Simulation summary

Calculations on SiF4 on Si-terminated TaSi2(10-12) with optB88-vdW//rev-vdW-DF2 (remark: the same calculation in rev-vdW-DF2 missed its lab check on binding energies) yield a harmonic free energy of adsorption at 10 Pa (200 °C) of 0.77 eV, a harmonic free energy of adsorption at 10 Pa (300 °C) of 0.98 eV and a harmonic free energy of adsorption at 10 Pa (400 °C) of 1.18 eV.

Calculations on nickel at a substitutional site in diamond cubic Si (charge +1, spin 1/2, about C3v symmetry, nucleus: Si with 1 Ni at 2.29 Å and 3 Si at 2.35 to 2.39 Å, 2.29 Å from the atom with the most spin, mean of 3 alike) with PBEsol on HSE06 geometries (remark: sensitive to the k-mesh) yield a net spin on the atom (in its Voronoi cell) of 0.034 electrons.

With DD-r2SCAN, we obtain for platinum in an interstitial position in hexagonal GaN (energetically preferred configuration in each charge state) (remark: not checked against measurements) a lowest principal value of the elastic dipole (positive if it expands the crystal) (charge 0) of 25.5 eV, a middle principal value of the elastic dipole (positive if it expands the crystal) (charge 0) of 26.3 eV and a highest principal value of the elastic dipole (positive if it expands the crystal) (charge 0) of 36.4 eV.

Calculations on the gas-phase reaction [Li(NEt2)]2 → 2 Li(NEt2) with r2SCAN-D4//PBE0-D3(BJ) (remark: not checked against measurements) yield a dissociation enthalpy at 298 K of 204.1 kJ/mol.

With LC-ωPBE-D3(BJ)/SMD//B3LYP-D4, we obtain for the process CH3C(O)OOH + Si(OH)(GeH3)(SiH3)2 → CH3COOH + Si(OH)(GeH3)(SiH3)(OSiH3) in the aqueous phase (1 mol dm⁻³ in pure water, undissociated forms, no explicit solvent) (remark: checked against only a few measurements) a Gibbs energy of reaction at 25 °C of -511.8 kJ/mol.

Calculations on the gas-phase reaction MoO2Br2 + Si(OH)(OSiH3)3 → MoO2(OH)Br + SiBr(OSiH3)3 (second reactant: a molecular model of a lone silanol; surface modeled: silica) with PBE0-D3(BJ)//ωB97X-D3(BJ) (remark: not checked against measurements) yield an activation enthalpy at 298 K (from separated reactants, singlet path) of 74.2 kJ/mol.

With PBEsol, we obtain for Ga:Hf0.5Zr0.5O2 in the antipolar Pbca phase, 6.25 cation% Ga, with compensating V_O on 1.56% of O sites (lattice-matched to the polar phase's (001) plane under -2% biaxial strain, own minimum-energy orientation, cation disorder from a single Hf15Zr15Ga2O63 SQS) (remark: not checked against measurements) an energy relative to the polar Pca21 film of -28.9 meV per formula unit.

With DD-PBE0, we obtain for N on O's site in amorphous InGaZnO4 (cooled at 270 K/ps) (at an O site originally bonded to Zn at 1.89 Å, Zn at 1.95 Å, Zn at 2.10 Å, In at 2.17 Å) (remark: a learned potential made the glass; not checked against measurements, and a related check on crystals missed; a single hole may be bound too weakly; one site in one model) an effective correlation energy U of -0.43 eV.